crystal  space group  system  theory  result
Na2Ca3Br8  C2/m  at 300 K  r2SCAN+rVV10  κph ∥ a 0.48 W m⁻¹ K⁻¹; lattice contribution to the b-axis thermal conductivity 0.73 W m⁻¹ K⁻¹; c-axis phonon thermal conductivity kph 0.81 W m⁻¹ K⁻¹
La3SiN4F  Pnma  at 600 K  r2SCAN  phonon thermal conductivity 1.5 W m⁻¹ K⁻¹; κL (isotopically pure) 1.5 W m⁻¹ K⁻¹; lattice thermal conductivity at a grain size of 100 nm 1.4 W m⁻¹ K⁻¹; lattice heat diffusivity 0.58 mm²/s; CV 2.61 MJ/(m³ K); anharmonic linewidth/frequency (heat-capacity-weighted, %) 6.1
NaGe3P3  Pmc21  at 600 K  r2SCAN  phonon thermal conductivity 1.9 W m⁻¹ K⁻¹; κL (isotopically pure) 2.0 W m⁻¹ K⁻¹; lattice thermal conductivity at a grain size of 100 nm 1.6 W m⁻¹ K⁻¹; lattice heat diffusivity 1.1 mm²/s; CV 1.77 MJ/(m³ K); anharmonic linewidth/frequency (heat-capacity-weighted, %) 2.8
VO  Pmmn  at 600 K  r2SCAN+U  phonon thermal conductivity 27 W m⁻¹ K⁻¹; κL (isotopically pure) 27 W m⁻¹ K⁻¹; lattice thermal conductivity at a grain size of 100 nm 18 W m⁻¹ K⁻¹; lattice heat diffusivity 6.9 mm²/s; CV 3.88 MJ/(m³ K); anharmonic linewidth/frequency (heat-capacity-weighted, %) 1.5
SrMn(BO3)2  R-3  at 600 K  r2SCAN+U  κph ∥ a 5.5 W m⁻¹ K⁻¹; lattice contribution to the b-axis thermal conductivity 5.5 W m⁻¹ K⁻¹; c-axis phonon thermal conductivity kph 2.8 W m⁻¹ K⁻¹
NdOCl  P4/nmm  at 600 K  r2SCAN  κph ∥ a 3.8 W m⁻¹ K⁻¹; lattice contribution to the b-axis thermal conductivity 3.8 W m⁻¹ K⁻¹; c-axis phonon thermal conductivity kph 1.1 W m⁻¹ K⁻¹
Ca2HfO4  Pbca  at 300 K  r2SCAN  phonon thermal conductivity 5.1 W m⁻¹ K⁻¹; κL (isotopically pure) 5.2 W m⁻¹ K⁻¹; lattice thermal conductivity at a grain size of 100 nm 3.7 W m⁻¹ K⁻¹; lattice heat diffusivity 2.1 mm²/s; CV 2.44 MJ/(m³ K); anharmonic linewidth/frequency (heat-capacity-weighted, %) 2.1
AgB3O5  Pna21  at 600 K  r2SCAN  κph ∥ a 1.9 W m⁻¹ K⁻¹; lattice contribution to the b-axis thermal conductivity 1.8 W m⁻¹ K⁻¹; c-axis phonon thermal conductivity kph 2.0 W m⁻¹ K⁻¹